beta-K2Te2 (P6_3/mmc)
functional: HSE06 with spin–orbit coupling
undoped conductivity over relaxation time (c, 900 K): 0.0037 ×10¹⁸ per Ω m s

SrTiSiO5 (C2/c), electrons
functional: HSE06 with spin–orbit coupling
Seebeck coefficient at 600 K (doping 1e+18 per cm³): -779 μV/K
Seebeck coefficient at 600 K (doping 1e+19 per cm³): -580 μV/K
Seebeck coefficient at 600 K (doping 1e+20 per cm³): -382 μV/K
Seebeck coefficient at 600 K (doping 1e+21 per cm³): -186 μV/K

ScGe2TaO8 (I-4m2), holes in the valence band
functional: HSE06 with spin–orbit coupling
Seebeck coefficient at 900 K (doping 1e+18 per cm³): 870 μV/K
Seebeck coefficient at 900 K (doping 1e+19 per cm³): 672 μV/K
Seebeck coefficient at 900 K (doping 1e+20 per cm³): 474 μV/K
Seebeck coefficient at 900 K (doping 1e+21 per cm³): 277 μV/K

CsHgTe2 (Cccm)
functional: r2SCAN+rVV10
quadrupole coupling size (Hg): 60.3 MHz
highest NQR line (Hg): 31.5 MHz

K2ThNpTe4 (P2/m)
functional: r2SCAN+rVV10
energy above hull: 25 meV/atom

CrNiSb2 (P-3m1)
functional: r2SCAN with spin–orbit coupling
orbital moments (spins along c, Cr): -0.011 μB
orbital moments (spins along a, Cr): -0.006 μB

V3Cr2Ga2 (C2/m)
functional: r2SCAN with spin–orbit coupling
orbital moments (spins along [1 0 0.07], Cr): -0.012 μB
orbital moments (spins along b, Cr): -0.012 μB

Al(OH)2Cl·2H2O (C2/c), holes in the valence band
functional: HSE06 with spin–orbit coupling
remark: The holes are so heavy that they may hop rather than move in bands, which the calculation assumes
highest power factor over relaxation time (300 K): 8.2 ×10¹⁰ W/(m K² s)
highest power factor over relaxation time (600 K): 7.3 ×10¹⁰ W/(m K² s)
highest power factor over relaxation time (900 K): 6.6 ×10¹⁰ W/(m K² s)